A magnesium–zinc defect pair (Mg_Al–Zn_Al) in wurtzite aluminum nitride (P63mc) (charge +1, spin 3/2, about C1 symmetry, nucleus: N with 3 Al at 1.91 Å and 1 Mg at 2.25 Å, with the most spin) was studied in HSE06 (remark: the ground state is unsure), where its isotropic part of the nitrogen-14 hyperfine tensor equals 5.40 MHz, its ¹⁴N anisotropic hyperfine constant b (A∥ = a + 2b) equals 10.3 MHz, its quadrupolar coupling constant CQ for nitrogen-14 equals 5.17 MHz, its ηQ equals 0.02, its Voronoi atomic spin population ρ equals 0.658 electrons and its integrated s spin density inside the atomic PAW sphere equals 0.014 electrons.

Within r²SCAN+rVV10, an O atom (bonded to 2 Si of the surface) of reacted SOCl2 (split into Cl2S (with no bond to the surface) and O (on Si)) on Si(100)-(2×1) with one OH and one H coadsorbed on each dimer in a non-alternating arrangement along the row (adsorbate coverage of 0.85 per nm²) (remark: the surface is metastable, as it has a lower form; other products may be lower) is found to have an O(adsorbate)-Si(surface) bond distance of 1.65 angstrom and a vertical offset Δz from the highest non-H atom of the pre-adsorption surface of -0.9 angstrom.

The reaction O(surface) + 2 HF(g) → 2 F(surface) + H2O(g) on fluorinated monoclinic HfO2(001), with 7.6 bridging F per nm², after replacing 5.7 O per nm² by 2 F each (1.05 nm² cell) was studied in HSE06//r²SCAN+rVV10 (remark: not checked against measurements; the starting surface has a lower form), where its mean ΔE_rxn from zero up to this coverage equals -1.23 eV and its mean reaction energy between 3.8 nm⁻² and this coverage equals -0.55 eV.

Within r2SCAN, an aluminum–carbon defect pair (Al_C–C_i) in cubic diamond (carbon) (charge -2, Cs symmetry, local vibrational mode: the 2nd highest of 5 found about its light atoms) (remark: the defect has a further local mode, which wasn't calculated) is found to have a harmonic isotope shift ν(¹³C) − ν(¹²C) for substitution of the defect C atom of -32.6 cm^-1.